Calculations on P_O (site 3 of 4) in Ba4Zr3O10 (barium zirconium oxide) (space group I4/mmm, No. 139) (1 out of 20) with DFT (r2SCAN) yield a ΔE_sub of 5.93 eV.